Simulation summary

| Crystal | Symmetry | Case | Method | Mean outward shift of the defect site's first shell of neighbours [Å] | Largest shift of a host atom [Å] |
|---|---|---|---|---|---|
| As₃In₈P₄Sb | P3m1 | In_As⁰ center (site 1 of 3), 48-atom cell | r2SCAN | 0.111 | 0.168 |
| Ba₅LiNb₄O₁₅ | R3̄m | V_O⁰ center (site 1 of 3), 25-atom cell | r2SCAN | 0.064 | 0.094 |
| TiV3 | Fm-3m | neutral V vacancy (next to 4 Ti and 4 V), 32-atom cell | r2SCAN | -0.227 | 0.473 |
| ordered Hg₀.₆Zn₀.₄S | Cm | V_S⁰ center (site 4 of 5), 30-atom cell | PBEsol | -0.426 | 0.802 |
| Cr₂PdTe₄ | I4₁/amd | V_Cr⁰ center, 28-atom cell | r2SCAN | 0.020 | 0.094 |
| Hf4ZrN4 | I4/m | neutral N vacancy, 36-atom cell | r2SCAN | 0.027 | 0.093 |
| ordered Ta₀.₅Nb₀.₅C | P1̄ | V_C⁰ center (site 3 of 5), 32-atom cell | r2SCAN | 0.052 | 0.059 |
| Bi₈Rh₃Y₄ | P4̄m2 | Y_Rh⁰ center (site 2 of 3), 30-atom cell | r2SCAN | 0.133 | 0.243 |
| Ti4Nb3Pd | Pmmm | neutral Nb vacancy (8-fold site), 32-atom cell | r2SCAN | -0.140 | 0.256 |
| S₄Se₃TeZn₈ | Pmm2 | V_Zn⁰ center (site 5 of 5), 32-atom cell | r2SCAN | -0.021 | 0.093 |
| EuP₂Ru₂ | I4/mmm | V_Eu⁰ center, 25-atom cell | PBEsol | 0.001 | 0.032 |
| GaAl6P4As3 | R3m | neutral Al-on-As antisite (site 1 of 3), 42-atom cell | r2SCAN | 0.088 | 0.186 |
| ordered Sn₀.₅Ge₀.₅ | P6̄m2 | V_Sn⁰ center (site 3 of 3), 36-atom cell | r2SCAN | -0.410 | 0.445 |
| MgLa2YCo | P4/mmm | neutral Y vacancy, 30-atom cell | r2SCAN | 0.044 | 0.333 |
| AsBr₆Cs₂Na | Fm3̄m | V_Cs⁰ center, 30-atom cell | r2SCAN | 0.054 | 0.274 |
| Ba2LaCo2TaO8 | P4/mmm | neutral La-on-Ba antisite, 28-atom cell | r2SCAN | -0.071 | 0.223 |
| HgSTe₂Zn₂ | P3m1 | S_Te⁰ center (next to 3 Hg and 1 Zn), 24-atom cell | r2SCAN | -0.195 | 0.326 |
| SrCu12 | C2/m | neutral Cu vacancy (14-fold site), 26-atom cell | r2SCAN | -0.003 | 0.191 |
| AuBaP | P3̄m1 | V_P⁰ center, 54-atom cell | r2SCAN | 0.226 | 0.226 |
| AlTe₂Y₆ | P6̄2m | Te_Y⁰ center (11-fold site), 27-atom cell | r2SCAN | -0.032 | 0.918 |
| GeSi₇Ti₆Zr₂ | Cm | V_Ti⁰ center (site 5 of 5), 32-atom cell | r2SCAN | -0.038 | 0.070 |
| CaIn₂Pd₄Sr | P6̄m2 | V_Sr⁰ center, 32-atom cell | r2SCAN | -0.060 | 0.462 |
| NbO₅Ta | C2 | Ta_Nb⁰ center, 28-atom cell | r2SCAN | -0.002 | 0.033 |
| ordered In₀.₇₅Ga₀.₂₅N | P4̄m2 | V_In⁰ center (site 1 of 2), 32-atom cell | r2SCAN | 0.195 | 0.224 |